Calculations on Fe1 Nb1 V1 in Imma with r²SCAN yield a reflectance (λ = 450 nm) of 57 %, a reflectance (λ = 550 nm) of 63 %, a reflectance (λ = 633 nm) of 62 % and a reflectance (λ = 650 nm) of 62 %.
With r²SCAN, we obtain for In1 Sr2 Zn2 in Cmmm a reflectance (λ = 450 nm) of 54 %, a reflectance (λ = 550 nm) of 49 %, a reflectance (λ = 633 nm) of 59 % and a reflectance (λ = 650 nm) of 61 %.
Calculations on Ca2 Ge1 Ni1 in R3m with r²SCAN+rVV10 yield a reflectance (λ = 450 nm) of 46 %, a reflectance (λ = 550 nm) of 47 %, a reflectance (λ = 633 nm) of 53 % and a reflectance (λ = 650 nm) of 54 %.
Calculations on Pt2Ge in P4/nmm with r²SCAN yield a reflectance (λ = 450 nm) of 48 %, a reflectance (λ = 550 nm) of 52 %, a reflectance (λ = 633 nm) of 55 % and a reflectance (λ = 650 nm) of 56 %.
With r²SCAN+rVV10, we obtain for BaFeC in P4/nmm a reflectance (λ = 450 nm) of 32 %, a reflectance (λ = 550 nm) of 46 %, a reflectance (λ = 633 nm) of 48 % and a reflectance (λ = 650 nm) of 47 %.
Calculations on As1 Au4 Ca1 in F-43m with r²SCAN yield a reflectance (λ = 450 nm) of 55 %, a reflectance (λ = 550 nm) of 57 %, a reflectance (λ = 633 nm) of 53 % and a reflectance (λ = 650 nm) of 52 %.
Calculations on Ir1 Pd5 in P-6m2 with r²SCAN yield a reflectance (λ = 450 nm) of 66 %, a reflectance (λ = 550 nm) of 66 %, a reflectance (λ = 633 nm) of 69 % and a reflectance (λ = 650 nm) of 69 %.
With r²SCAN, we obtain for Al2 Ir3 Sr1 in P6/mmm a reflectance (λ = 450 nm) of 53 %, a reflectance (λ = 550 nm) of 62 %, a reflectance (λ = 633 nm) of 72 % and a reflectance (λ = 650 nm) of 74 %.
Calculations on As2 Hg1 Sn2 in R-3m with r²SCAN+rVV10 yield a reflectance (λ = 450 nm) of 68 %, a reflectance (λ = 550 nm) of 62 %, a reflectance (λ = 633 nm) of 50 % and a reflectance (λ = 650 nm) of 48 %.
With r²SCAN, we obtain for Ge2 Pt1 Sm1 in Immm a reflectance (λ = 450 nm) of 47 %, a reflectance (λ = 550 nm) of 47 %, a reflectance (λ = 633 nm) of 49 % and a reflectance (λ = 650 nm) of 50 %.
With r²SCAN, we obtain for Ag1 Pd2 Ta1 in P4/mmm a reflectance (λ = 450 nm) of 45 %, a reflectance (λ = 550 nm) of 57 %, a reflectance (λ = 633 nm) of 60 % and a reflectance (λ = 650 nm) of 62 %.
With r²SCAN, we obtain for As3 Ir6 Si1 Sr1 in P-6m2 a reflectance (λ = 450 nm) of 49 %, a reflectance (λ = 550 nm) of 51 %, a reflectance (λ = 633 nm) of 47 % and a reflectance (λ = 650 nm) of 47 %.
With r²SCAN, we obtain for Ag1 Al1 Cu2 Se4 in I-42m a reflectance (λ = 450 nm) of 10 %, a reflectance (λ = 550 nm) of 4 %, a reflectance (λ = 633 nm) of 13 % and a reflectance (λ = 650 nm) of 26 %.
With r²SCAN, we obtain for Ca2BiPdO6 in P21/c a reflectance (λ = 450 nm) of 33 %, a reflectance (λ = 550 nm) of 27 %, a reflectance (λ = 633 nm) of 23 % and a reflectance (λ = 650 nm) of 24 %.
With r²SCAN, we obtain for C1 Nd5 Si3 in P63/mcm a reflectance (λ = 450 nm) of 41 %, a reflectance (λ = 550 nm) of 44 %, a reflectance (λ = 633 nm) of 44 % and a reflectance (λ = 650 nm) of 44 %.
Calculations on Ti3Mo2Zn in Cmmm with r²SCAN yield a reflectance (λ = 450 nm) of 55 %, a reflectance (λ = 550 nm) of 58 %, a reflectance (λ = 633 nm) of 56 % and a reflectance (λ = 650 nm) of 55 %.
Calculations on HfTiAs in P4/nmm with r²SCAN yield a reflectance (λ = 450 nm) of 50 %, a reflectance (λ = 550 nm) of 48 %, a reflectance (λ = 633 nm) of 53 % and a reflectance (λ = 650 nm) of 54 %.
With r²SCAN, we obtain for gamma-Ag5Zn8 a reflectance (λ = 450 nm) of 74 %, a reflectance (λ = 550 nm) of 73 %, a reflectance (λ = 633 nm) of 72 % and a reflectance (λ = 650 nm) of 72 %.
Calculations on Mo1 Ru1 V1 in P4/nmm with r²SCAN yield a reflectance (λ = 450 nm) of 65 %, a reflectance (λ = 550 nm) of 65 %, a reflectance (λ = 633 nm) of 67 % and a reflectance (λ = 650 nm) of 68 %.
Calculations on Pt1 Ta2 in Fmmm with r²SCAN yield a reflectance (λ = 450 nm) of 58 %, a reflectance (λ = 550 nm) of 57 %, a reflectance (λ = 633 nm) of 57 % and a reflectance (λ = 650 nm) of 57 %.
Calculations on C2 Hf1 Mo1 in R3m with r²SCAN yield a reflectance (λ = 450 nm) of 47 %, a reflectance (λ = 550 nm) of 56 %, a reflectance (λ = 633 nm) of 54 % and a reflectance (λ = 650 nm) of 53 %.
With r²SCAN, we obtain for Ag1 Ru2 Zr3 in P4/mmm a reflectance (λ = 450 nm) of 46 %, a reflectance (λ = 550 nm) of 52 %, a reflectance (λ = 633 nm) of 55 % and a reflectance (λ = 650 nm) of 56 %.
With r²SCAN, we obtain for Pd1 Ru5 Ta6 in Immm a reflectance (λ = 450 nm) of 56 %, a reflectance (λ = 550 nm) of 53 %, a reflectance (λ = 633 nm) of 55 % and a reflectance (λ = 650 nm) of 55 %.
Calculations on Ba1 Ga1 Ir1 in P4/nmm with r²SCAN+rVV10 yield a reflectance (λ = 450 nm) of 46 %, a reflectance (λ = 550 nm) of 42 %, a reflectance (λ = 633 nm) of 50 % and a reflectance (λ = 650 nm) of 54 %.
With r²SCAN, we obtain for Ru2CrGa in Fm-3m a reflectance (λ = 450 nm) of 61 %, a reflectance (λ = 550 nm) of 60 %, a reflectance (λ = 633 nm) of 59 % and a reflectance (λ = 650 nm) of 60 %.
With r²SCAN, we obtain for Ag1 Ti1 Zr2 in P4/mmm a reflectance (λ = 450 nm) of 53 %, a reflectance (λ = 550 nm) of 63 %, a reflectance (λ = 633 nm) of 69 % and a reflectance (λ = 650 nm) of 69 %.
With r²SCAN, we obtain for In3 Rh1 Ti4 in P4/mmm a reflectance (λ = 450 nm) of 49 %, a reflectance (λ = 550 nm) of 48 %, a reflectance (λ = 633 nm) of 52 % and a reflectance (λ = 650 nm) of 52 %.
Calculations on Al4 Au3 Zr2 in Cmce with r²SCAN yield a reflectance (λ = 450 nm) of 48 %, a reflectance (λ = 550 nm) of 49 %, a reflectance (λ = 633 nm) of 49 % and a reflectance (λ = 650 nm) of 50 %.
With r²SCAN, we obtain for Ni5In3Ge2 in Cmcm a reflectance (λ = 450 nm) of 42 %, a reflectance (λ = 550 nm) of 45 %, a reflectance (λ = 633 nm) of 51 % and a reflectance (λ = 650 nm) of 51 %.
With r²SCAN, we obtain for Ag1 Ge2 La1 Pd1 in I-4m2 a reflectance (λ = 450 nm) of 43 %, a reflectance (λ = 550 nm) of 45 %, a reflectance (λ = 633 nm) of 46 % and a reflectance (λ = 650 nm) of 47 %.
With r²SCAN, we obtain for AgAu3Ga2 in C2/c a reflectance (λ = 450 nm) of 69 %, a reflectance (λ = 550 nm) of 73 %, a reflectance (λ = 633 nm) of 74 % and a reflectance (λ = 650 nm) of 74 %.
Calculations on Cu1 Hf1 Ni4 in F-43m with r²SCAN yield a reflectance (λ = 450 nm) of 50 %, a reflectance (λ = 550 nm) of 62 %, a reflectance (λ = 633 nm) of 69 % and a reflectance (λ = 650 nm) of 68 %.